MACE-MPA-0 (machine-learned potential) gives Cu10AlCo [P-62m] a second-order elastic constant C44 of 40.96 GPa, an isotropic Poisson ratio (VRH) of 0.340, an isotropic aggregate V_P of 4.887 km/s, a v_t (polycrystal) of 2.407 km/s and an elastic-constant Debye temperature T_D of 350.9 K.
r2SCAN gives VPt7 [Fm-3m] a second-order elastic constant C44 of 91.83 GPa, a maximum site-projected spin moment of 1.963 μB, an isotropic Poisson ratio (VRH) of 0.364, an isotropic aggregate V_P of 4.302 km/s, a v_t (polycrystal) of 1.989 km/s and an elastic-constant Debye temperature T_D of 269.5 K.
PET-OMAD-S+D3(BJ) (machine-learned potential) predicts that ScSiSe3 [P-31m] (on the lattice of ScSiTe3) has a second-order elastic constant C44 of 3.12 GPa and an isotropic Poisson ratio (VRH) of 0.004.
Stillinger-Weber (force field) gives Cd7STe6 [R3m] a second-order elastic constant C44 of 19.79 GPa, an isotropic Poisson ratio (VRH) of 0.292, an isotropic aggregate V_P of 3.576 km/s, a v_t (polycrystal) of 1.937 km/s and an elastic-constant Debye temperature T_D of 201.6 K.
GFN1-xTB (tight binding) predicts that Ag6Cu [R-3] has a second-order elastic constant C44 of 16.09 GPa, an isotropic Poisson ratio (VRH) of 0.419, an isotropic aggregate V_P of 3.801 km/s, a v_t (polycrystal) of 1.417 km/s and an elastic-constant Debye temperature T_D of 181.8 K.
vdW-DF2 predicts that VMo3 [Fm-3m] (under an applied pressure of 5 GPa) has a second-order elastic constant C44 of 79.83 GPa, an isotropic Poisson ratio (VRH) of 0.319, an isotropic aggregate V_P of 6.381 km/s, a v_t (polycrystal) of 3.293 km/s and an elastic-constant Debye temperature T_D of 437.9 K.
PBEsol gives Ni7Zn [Fm-3m] a second-order elastic constant C44 of 139.3 GPa, a maximum site-projected spin moment of 0.457 μB, an isotropic Poisson ratio (VRH) of 0.306, an isotropic aggregate V_P of 6.067 km/s, a v_t (polycrystal) of 3.208 km/s and an elastic-constant Debye temperature T_D of 486.1 K.
PET-OMat-S (machine-learned potential) predicts that Ru2RhNiAl4 [P4mm] has a second-order elastic constant C44 of 107.7 GPa, an isotropic Poisson ratio (VRH) of 0.267, an isotropic aggregate V_P of 6.512 km/s, a v_t (polycrystal) of 3.671 km/s and an elastic-constant Debye temperature T_D of 514.5 K.
CHGNet 0.3.0 (machine-learned potential) gives PbSbNO2 [P4/mmm] a second-order elastic constant C44 of 52.04 GPa, an isotropic Poisson ratio (VRH) of 0.336, an isotropic aggregate V_P of 5.188 km/s, a v_t (polycrystal) of 2.577 km/s and an elastic-constant Debye temperature T_D of 358.9 K.
PET-OMat-S+D3(BJ) (machine-learned potential) predicts that RuO4 [I-42m] has a second-order elastic constant C44 of 9.87 GPa and an isotropic Poisson ratio (VRH) of 0.203.
SevenNet-0 (machine-learned potential) gives Ti5PbSi2 [I4/mcm] a second-order elastic constant C44 of 34.42 GPa, an isotropic Poisson ratio (VRH) of 0.326, an isotropic aggregate V_P of 4.932 km/s, a v_t (polycrystal) of 2.508 km/s and an elastic-constant Debye temperature T_D of 324.4 K.
PET-OMAD-S (machine-learned potential) gives BaCa3Mg4Bi4H4 [I4mm] a second-order elastic constant C44 of 24.38 GPa, an isotropic Poisson ratio (VRH) of 0.253, an isotropic aggregate V_P of 3.427 km/s, a v_t (polycrystal) of 1.972 km/s and an elastic-constant Debye temperature T_D of 231.2 K.